{"compound": "Al2Si2S3O3", "space_group": "P1", "method": "GGA-PBEsol", "remark": "doubtful: the cell and its end members may not have kept one structure", "AlSiO3–AlSiS3 mixing energy (P-31m endmembers as reference) [meV atom⁻¹]": 98.65}